First-principles data

According to RPBE//r2SCAN+rVV10, the etch step Cl2(g) → Cl (on 1 O and 2 Sr) + Cl (on 2 Sr) (Cl2 breaking its Cl-Cl bond) on bare tetragonal SrTiO3(001), SrO-ended (1.21 nm² cell) (remark: not checked against measurements) has a reaction energy relative to the separated reactants of -1.71 eV.
According to rev-vdW-DF2, H<sub>2</sub>* + O* → OH* + H* on Mo(111) (remark: not checked against measurements) has an energy of reaction with all species adsorbed separately of -0.28 eV.
According to r2SCAN+rVV10, the reaction N (adatom) + Ge (top layer) → N (top layer) + Ge (adatom) (an adatom's exchange into the top layer) on clean Si(001)-(2×1) with a top layer of Ge (surface supercell of 2.36 nm²) (remark: not checked against measurements) has a reaction energy ΔE of -0.93 eV and a reaction energy for forming the product at the most favourable site found of -1.11 eV.
At the rev-vdW-DF2 level, the elementary step SiClF* → SiCl* + F* on the Si-terminated (011) surface of MnP-type RhSi (axes b < a < c) (remark: not checked against measurements) shows an energy of reaction with all species adsorbed separately of 0.04 eV.
At the optB88-vdW//r2SCAN+rVV10 level, the reaction O-H* + Hf(MeCp)2Me2 → O-Hf(MeCp)2Me* + CH4 (Hf(MeCp)2Me2 = dimethylbis(methylcyclopentadienyl)hafnium) on methylated a-SiO<sub>2</sub> slab modeling SiOCH, bearing 2.8 Si-CH<sub>3</sub> groups and 1.4 OH groups per nm² (supercell area of 1.45 nm²) (remark: not checked against measurements; one patch of a glass that a learned potential made; the slab may have a lower form) shows a reaction energy from the separated reactants to the adsorbed products of -3.06 eV, a reaction energy to the fully separated products, referenced to the separated reactants of -2.84 eV and a ΔE<sub>des</sub> (gaseous product) of 0.21 eV.
According to r2SCAN+rVV10//rev-vdW-DF2, the reaction cyclo[CH2CH2CHCHCH2CHCHCH]* → cyclo[CCH2CH2CHCHCH2CHCH]* + H* on Rh(211) (remark: not checked against measurements; the slab's lower magnetic state isn't used) has an energy of reaction with all species adsorbed separately of -0.32 eV.
According to r2SCAN+rVV10, the ligand transfer F* + Si(CH3)3(NMe2) → NMe2* + SiF(CH3)3, which hands NMe2 to a top In atom (originally bonded to 3 O and 3 F) on fluorinated In<sub>2</sub>O<sub>3</sub>(111) surface of the bixbyite phase at a F coverage of 3.4 nm⁻² (cell area 1.78 nm²) (remark: not checked against measurements; the product has a lower form) has an energy of the separated products relative to the separated reactants of 0.09 eV.
According to optB88-vdW//rev-vdW-DF2, *CH<sub>2</sub>CCHC → *CH<sub>2</sub>CCC + *H on the Co/Si-terminated CoSi(100) facet (remark: not checked against measurements) has an energy of reaction with all species adsorbed separately of 0.70 eV.
According to r2SCAN+rVV10, the etch step (*Si)SiF3 + HCl(g) → *SiH + SiClF3(g) (HCl breaking the last Si-Si back bond; once the site has reacted with 2 HF) on H-terminated Si(111) with one H per top-layer Si atom (cell area 1.15 nm²) (remark: not checked against measurements; other bonds change too; the product probably lies well above its usual form) has an energy of the separated products relative to the separated reactants of -0.37 eV.
At the HSE06-D3(BJ)//r2SCAN+rVV10 with a ωB97M-V cluster correction level, the etch step (*N)SiF3 + HF(g) + H2O(g) → *NH + H2O(g) + SiF4(g) (HF breaking the last Si-N back bond, with H2O as the proton's relay; once the site has reacted with 2 HF; the site also has a dative bond to *NH2) on a-Si<sub>3</sub>N<sub>4</sub> with 4.3 NH<sub>2</sub>/nm² and 4.3 NH/nm² (scission of the 1.72 Å bond at five-coordinate Si, initially bound to F (1.61, 1.61, 1.63 Å) and N (1.72, 2.15 Å), 1.16 nm² cell) (remark: not checked against measurements; its edge-sharing tetrahedra may be unusually reactive; one patch of a glass that a learned potential made; one site of one small amorphous model; the surface is metastable, as it has a lower form) shows an E<sub>rxn</sub> (non-interacting products minus non-interacting reactants) of -0.39 eV, a relative energy of the adsorbed product state (separated reactants = 0) of -1.74 eV and an E(both gaseous products desorbed) − E(both adsorbed) of 1.35 eV.
At the r2SCAN+rVV10//rev-vdW-DF2 level, *TiBr<sub>3</sub> → *TiBr<sub>2</sub> + *Br on the N/Ti-terminated TiN(100) facet (remark: this method puts whole depositions too far uphill) shows an energy of reaction with all species adsorbed separately of 0.48 eV.
At the r2SCAN+rVV10//rev-vdW-DF2 level, the reaction CNH2* → CNH* + H* on Si-terminated C54-TiSi2(111) (remark: not checked against measurements; the surface itself rearranges) shows an energy of reaction with all species adsorbed separately of 0.10 eV.
According to rev-vdW-DF2, the surface reaction Al(CH<sub>3</sub>CH(CH<sub>2</sub>)CH<sub>3</sub>)2Cl(ads) → Al(CH<sub>3</sub>CH(CH<sub>2</sub>)CH<sub>3</sub>)Cl(ads) + CH<sub>3</sub>CH(CH<sub>2</sub>)CH<sub>3</sub>(ads) on Al<sub>3</sub>Sc(111) with mixed Al/Sc termination (remark: this method puts whole depositions too far uphill) has an energy of reaction with all species adsorbed separately of -0.04 eV.
At the HSE06-D3(BJ)//r2SCAN+rVV10 level, the etch step (*Ge)2GeH2 + H(g) → (*Ge)GeH3 + *Ge• (H• breaking the Ge-Ge back bond; once the site has reacted with 1 H2) on (100)-(2×1) Si<sub>0.5</sub>Ge<sub>0.5</sub> with one H on each dimer atom (cell area 1.22 nm²) (remark: not checked against measurements; one random arrangement of the alloy) shows a reaction energy relative to the separated reactants of -1.01 eV.
At the optB88-vdW//rev-vdW-DF2 level, the reaction CHCHCHCHCCHO* + O* → CCHCHCHCCHO* + OH* on Ir(211) (remark: not checked against measurements) shows an energy of reaction with all species adsorbed separately of 0.47 eV.
At the r2SCAN+rVV10//rev-vdW-DF2 level, the reaction acac* → CH3C(CH)O* + CH3CO* on Al-terminated RuAl(100) (acac: acetylacetonate) (remark: not checked against measurements) shows an energy of reaction with all species adsorbed separately of 0.48 eV.